1. FrAgGeF6 in P312, neutral F interstitial, 27-atom cell: r²SCAN largest atomic shift in the host crystal 0.919 Å
2. monoclinic Sn$_{3}$Si$_{5}$C$_{3}$Ge$_{5}$ in Pm, No. 6, antimony replacing germanium (site 1 of 5), 1 out of 10: r²SCAN a 6.607 Å, unit-cell edge length b 3.801 Å, cell length c 12.63 Å, mean dopant-site bond length (CN = 4) 2.520 Å, relative change in volume per atom 1.761 %
3. orthorhombic NiAu$_{4}$Cu$_{3}$Sn$_{4}$ in Pmmm, No. 47, neutral tin-on-copper antisite (site 3 of 3), cell size N$_{atoms}$ = 24: GGA-PBEsol DOS within ~0.4 eV of E$_{F}$ 0.377 states/eV per atom
4. monoclinic Ca$_{3}$IrSn$_{3}$ in C2/m, No. 12: GGA-PBEsol DOS within ~0.4 eV of E$_{F}$ 0.446 states/eV per atom
5. Nb2IrPd in P4/mmm: r²SCAN a 2.825 Å, cell length c 8.015 Å, density ρ 12.58 g cm⁻³, average nearest-neighbour interatomic distance 2.790 Å, min. internuclear distance 2.778 Å
6. YScAgCu, slab cut parallel to the (110) plane, ca. 10 Å thick: HSE06 work function 3.42 eV
7. orthorhombic Fe$_{4}$Co$_{2}$PtNi$_{9}$ in Pmmm, No. 47, gallium replacing nickel (site 2 of 5), 5.56% Ga doping: LDA DOS within ~0.4 eV of E$_{F}$ 1.013 states/eV per atom, electron spin polarization in an energy window around E$_{F}$ -52.05 %, total spin magnetic moment of the cell 38.92 μ_B, maximum spin magnetic moment on a single atom 2.798 μ_B
8. YCuAl in P31m, In substituting for Al, 1 in 9: r²SCAN DOS within ~0.4 eV of E$_{F}$ 0.534 states/eV per atom
9. orthorhombic Ti$_{6}$Ag$_{3}$Au$_{5}$ in Amm2, No. 38: r²SCAN (remark: doubtful) E$_{form}$ -0.31 eV per atom
10. rhombohedral Sc$_{4}$Ru$_{2}$ZnGa(11$\bar{2}$0) in R$\bar{3}$m, No. 166, d$_{slab}$ = 11.4 Å: rev-vdW-DF2 (remark: doubtful: it includes the strain energy of another functional's geometry) surface energy per unit area 1.62 J/m2
11. tetragonal Mg$_{2}$AgInS$_{4}$ in I$\bar{4}$2m, No. 121: PET-OMat-S (machine-learned potential) Voigt–Reuss–Hill shear modulus 17.29 GPa, VRH-averaged elastic modulus E 46.76 GPa, C$_{11}$ 67.74 GPa, C$_{12}$ 47.58 GPa, C$_{13}$ 45.54 GPa, C$_{33}$ 63.63 GPa
12. Sr2AuN in R3m: vdW-DF3-opt2 hole eff. mass (directional harmonic avg.) 2.884 m_e